Computed values

DFT (PBEsol) gives the (11-20) surface plane of Eu2PI (R-3m) (t_film = 6.4 Å) a DOS within ~0.2 eV of E_F of 1.813 states/eV per atom, a spin polarization P close to the Fermi level of 99.99 % and a largest single-site spin moment (m_max) of 6.848 μB.
EAM (force field) predicts that Cu10Pt2PdCo (Pm) has a polycrystalline shear wave velocity of 1.857 km/s and a θ_D from the mean sound velocity of 269.5 K.
LDA (VWN) gives the (10-10) surface plane of InPd2Sr (P63/mmc) (t_film = 11.9 Å) a DOS within ~0.2 eV of E_F of 0.468 states/eV per atom.
MACE-MPA-0 (machine-learned potential) predicts that the (010) surface plane of Cr4N (Fdd2) (t_film = 9.2 Å) has a surface energy σ of 2.7 J/m².
hybrid DFT (HSE06) gives the (010) surface plane of PdFe3Mn2 (C2/m) (t_film = 3.5 Å) a DOS within ~0.2 eV of E_F of 0.217 states/eV per atom, a spin polarization P close to the Fermi level of 23.13 % and a largest single-site spin moment (m_max) of 4.120 μB.
DFT (PBEsol) gives Sn8Ge4Pb3Si (Pm) a DOS within ~0.4 eV of E_F of 0.160 states/eV per atom and an alloy formation enthalpy from the R-3m parent compounds Sn2GeSi and Sn2GePb of 3.427 meV/atom.
PET-OMAD-S (machine-learned potential) predicts that Bi substituting for Cu in PtCu3 (Pm-3m) (1 in 24) has a substitutional energy of 0.8 eV.
HISS predicts that the (101) surface plane of ordered Ta0.1Nb0.9 (P4/mmm) (t_film = 12.8 Å) (remark: doubtful: it includes the strain energy of another functional's geometry) has a surface energy σ of 2.5 J/m².
DFT (PBEsol) predicts that indium substituting for gallium (site 2 of 3) in Ga8RuU2 (P4/mmm) (doped with 6.25% indium) (remark: not the ground state; doubtful) has a cell spin magnetic moment of 6.709 μB.
MACE-MPA-0 (machine-learned potential) gives cadmium substituting for copper in ZnCu2AgSc4 (R-3m) (1 of 8 replaced) a substitutional energy of 0.0 eV.
PET-MAD-S 1.6 (machine-learned potential) gives the (11-20) surface plane of ordered Cs0.5Rb0.5CdP (P-3m1) (t_film = 11.0 Å) a surface energy σ of 0.5 J/m².
hybrid DFT (HSE06) gives the (001) surface of FeF2 (Pbcn) (9.8 Å film) (remark: not the ground state) a largest single-site spin moment (m_max) of 3.604 μB.